Calculated properties

At the PBEsol level, Ti<sub>2</sub>Zr<sub>2</sub>BiSb (Cmcm, orthorhombic) shows a D(E) averaged from about 0.4 eV below to about 0.4 eV above E<sub>F</sub> of 0.973 states/eV per atom and a Γ-point frequency of the computational cell's topmost phonon branch of 258.0 1/cm. According to r²SCAN, WCo<sub>2</sub>Ga (P4/mmm, tetragonal) has a D(E) averaged from about 0.4 eV below to about 0.4 eV above E<sub>F</sub> of 0.556 states/eV per atom. According to r²SCAN, Co2FeSi (Fm-3m) (+1.5% biaxial strain in the (001) plane) has a cell volume per atom of 11.2 Å^3/atom. At the HSE06 level, BaGa3Mg (I4mm) shows a cell volume per atom of 24.2 Å^3/atom. According to PET-MAD-S 1.6 (machine-learned potential), PbZn<sub>5</sub>S<sub>4</sub>Te<sub>2</sub> (Cm, monoclinic) (remark: without LO-TO splitting) has a highest-frequency Γ mode without LO–TO splitting of 324 1/cm. At the SevenNet-0 (machine-learned potential) level, ZnNi4AlP (P4/mmm) shows a bulk modulus K of 163 GPa. According to r²SCAN, VRuPtAu (Pmmm) (remark: doubtful) has a total magnetic moment per atom of 0.07 μB/atom. According to r²SCAN+SOC, Al<sub>2</sub>C (P6<sub>3</sub>/mmc, hexagonal) has a cell volume per atom of 13.1 Å^3/atom.